Computed values

r2SCAN run on orthorhombic MgZnO2 (magnesium zinc oxide) (#59), (100) biaxial strain, ε∥ = +3%, ε⊥ = 0 finished: elastic strain energy = 21.19 meV/atom, mean biaxial stress (tension positive) = 11.39 GPa
PBEsol run on BaLaCa2Pt (P4/mmm) finished: K0 = 33 GPa
HSE06 run on monoclinic BiY2SbSe6 (#6), lattice fixed to that of Y2BiSbS6 finished: computed Eg = 0.99 eV
r2SCAN run on BaLuO6I (P312), +3% biaxial strain in the (0001) plane, other dimensions held (remark: doubtful: two programs disagree under PBEsol) finished: elastic strain energy = 23.56 meV/atom
LDA+SOC run on orthorhombic Mg3SSe2 (#71) (remark: doubtful: it includes the strain energy of another functional's geometry) finished: enthalpy of formation = -1.38 eV/atom
PBEsol run on orthorhombic ruthenium tetraphosphide (#20) finished: enthalpy of formation = -0.50 eV/atom
MS2 run on tetragonal intermetallic BaMg2Cu2 (#139) (remark: doubtful: it includes the strain energy of another functional's geometry) finished: enthalpy of formation = 0.01 eV/atom
PET-OMat-S (machine-learned potential) run on tetragonal HfRhCuSi2 (hafnium rhodium copper silicide) (#119) finished: lowest zone-center optical phonon frequency (negative if imaginary) = 114.4 cm^-1
HSE06 run on rhombohedral CoCaPH (#166) (remark: without LO-TO splitting) finished: top zone-centre optical mode = 1734 cm^-1
TM run on rhombohedral AgCaSCl (#166) finished: me* = 0.46 m_0
GW (G0W0 from r2SCAN) run on tetragonal CuCd2GaSe4 (copper cadmium gallium selenide) (#121), lattice fixed to that of CuHg2GaSe4 finished: computed Eg = 0.74 eV
LDA run on 1T-niobium ditelluride, -1% strain applied along the [1-100] axis finished: computed Eg = 0.00 eV; vs observed: unstrained NbTe2 (C2/m): band gap 0 eV (a metal, no gap)